compound; space group; case; functional; remark; top optical phonon [cm⁻¹]; experiment
LiCuS; F-43m; under 4 GPa; DFT (PBEsol); without LO-TO splitting; 420; -
graphite (C); P6₃/mmc; -; r2SCAN+rVV10; without LO-TO splitting; 1605; highest zone-centre phonon 1588 cm⁻¹ (graphite, E1u infrared-active mode, infrared spectroscopy)
GaAlPSb; P3m1; applied [1-100]–[0001] shear of +2.25%; DFT (PBEsol); without LO-TO splitting; 416; -
InAlAsSb; P3m1; -0.5% [11-20] uniaxial strain; PET-OMat-S+D3(BJ) (machine-learned potential); without LO-TO splitting; 299; -
L12 PtFe₃; -; -; DFT (PBE); without LO-TO splitting; 270; -
gamma-CuTi-type ZrAg; -; (100) biaxial strain, ε∥ = -1.5%, ε⊥ = 0; EAM (force field); without LO-TO splitting; 201; -
NaLi₅Bi₂; P3m1; -; DFT (r2SCAN); without LO-TO splitting; 366; -
SnPbSi₆; R3m; -; MACE-MPA-0 (machine-learned potential); without LO-TO splitting; 389; -